First-principles data

r2SCAN predicts that K2AgAsO4 in I-4 has a K 3p electron count per atom (filled states) of 6.0, a barycentre of the filled part of the K 3p band referenced to the valence band edge Ev of -12.84 eV, an Ag 4d electron count per atom (filled states) of 9.9, a barycentre of the filled part of the Ag 4d band referenced to the valence band edge Ev of -1.83 eV, an As 4s electron count per atom (filled states) of 0.5 and a barycentre of the filled part of the As 4s band referenced to the valence band edge Ev of -8.70 eV.
r²SCAN+U predicts that tetragonal Ba2NdCu2NbO8 in No. 123 has a Ba 5p electron count per atom (filled states) of 5.9, a barycentre of the filled part of the Ba 5p band referenced to the valence band edge Ev of -11.05 eV, a Nd 5d electron count per atom (filled states) of 1.3, a barycentre of the filled part of the Nd 5d band referenced to the valence band edge Ev of -2.82 eV, a Cu 3d electron count per atom (filled states) of 9.2 and a barycentre of the filled part of the Cu 3d band referenced to the valence band edge Ev of -3.55 eV.
r2SCAN predicts that LaNiRh2B in P4/mmm has a Rh 4d electron count per atom (filled states) of 8.3, an occupied Rh 4d band center relative to the Fermi level of -3.08 eV, a B 2p electron count per atom (filled states) of 2.5 and an occupied B 2p band center relative to the Fermi level of -4.64 eV.
r2SCAN gives Ba4Y2Cu6O13 in Pmmm an O 2p electron count per atom (filled states) of 5.2 and an occupied O 2p band center relative to the Fermi level of -2.92 eV.